Compound, Space group, Functional, Result
RbFeBr4, P21/m, r2SCAN+U+rVV10, energy of formation -1.12 eV per atom
NpLa₃Ca₂N₆, No. 2, DFT-r2SCAN, "electrons per atom (filled shells, Np 5f) 3.8; band centre from the Fermi level (filled shells, Np 5f) -1.38 eV; electrons per atom (filled shells, N 2p) 4.1; band centre from the Fermi level (filled shells, N 2p) -2.32 eV"
PdIrMg₄La₂, No. 38, DFT-r2SCAN, nearest neighbours (Mg–Ir) 2.76 Å; nearest neighbours (Mg–Pd) 2.79 Å; nearest neighbours (La–Pd) 2.97 Å; nearest neighbours (La–Ir) 3.03 Å
Zr2CoZn, P4/mmm, DFT-r2SCAN, permittivity at 633 nm (ε1) 4.7; permittivity at 633 nm (ε2) 23